Calculated properties

TiSiO4 (I-4m2), -1.2% uniaxial strain along [110] by GGA-PBEsol → mean transverse strain 0.415 %
rutile RuO2, -1% uniaxial strain along [001] by GGA-PBEsol → mean transverse strain 0.385 %
In2AlN3 (P-3m1), -2.4% uniaxial strain along [0001] by GGA-PBEsol → mean transverse strain 0.506 %
MgZn2O3 (I4/mmm), -2.25% uniaxial strain along [001] by GGA-PBEsol (remark: doubtful) → mean transverse strain 0.828 %
AlB2-type HfB2 (P6/mmm), -1.6% uniaxial strain along [0001] by GGA-PBEsol → mean transverse strain 0.320 %
InAl2BN4 (P-42m), +2% uniaxial strain along [001] by GGA-PBEsol → mean transverse strain -0.618 %
AlB2-type NbB2 (P6/mmm), -1% uniaxial strain along [0001] by GGA-PBEsol → mean transverse strain 0.274 %
ordered Ga0.5Al0.5N (P4/mmm), -0.75% uniaxial strain along [110] by GGA-PBEsol → mean transverse strain 0.233 %
β-Li3N, +3% uniaxial strain along [1-100] by GGA-PBEsol → mean transverse strain -0.697 %
delafossite CuGaO2 (R-3m), +1.2% uniaxial strain along [0001] by GGA-PBEsol → mean transverse strain -0.370 %
ordered In0.5Ga0.5N (P-4m2), +1.2% uniaxial strain along [001] by GGA-PBEsol → mean transverse strain -0.452 %
TiSiC2 (P3m1), -1% uniaxial strain along [0001] by GGA-PBEsol → mean transverse strain 0.287 %
ZrTe (P-6m2), -2.4% uniaxial strain along [0001] by r2SCAN meta-GGA → mean transverse strain 0.979 %
GaBPSb (P3m1), -4.5% uniaxial strain along [0001] by GGA-PBEsol (remark: doubtful) → mean transverse strain 0.651 %
D022 NbAl3 (I4/mmm), -1% uniaxial strain along [110] by GGA-PBEsol → mean transverse strain 0.123 %
ordered Mg0.5Cd0.5S (P3m1), +3% uniaxial strain along [0001] by GGA-PBEsol → mean transverse strain -0.932 %